amorphous SiO2 surface with 1.4 free OH/nm², etch step (*O)SiF3 + HF(g) + H2O(g) → *OH + H2O(g) + SiF4(g) (HF breaking the last Si-O back bond, with H2O as the proton's relay; once the site has reacted with 2 HF), initial d(Si-F) = 1.56, 1.57, 1.58 Å and d(Si-O) = 1.59 Å at the reacting Si, 1.59 Å bond broken, cell area 1.45 nm² by transition-state theory on HSE06-D3(BJ)//r²SCAN+rVV10 (remark: r2SCAN+rVV10 missed its lab check on barriers; one patch of a glass that a learned potential made; one site of one small amorphous model; the products lie above the transition state; the surface is metastable, as it has a lower form) → log10 of the rate constant in s⁻¹ for reaction from the adsorbed state at 25 °C 3.3, log10 of the rate constant in s⁻¹ for reaction from the adsorbed state at 250 °C 6.6, log10 of the rate constant in s⁻¹ for reaction from the adsorbed state at 600 °C 8.3